Crystal	Symmetry	Method	Result
TiV2O7	P1	r2SCAN+U, of the electrons alone, at long wavelengths	index of refraction (n) 2.502; optical birefringence 0.331
CaCu2O3	Cmmm	r2SCAN+U	net magnetic moment μ 0.00 μB/atom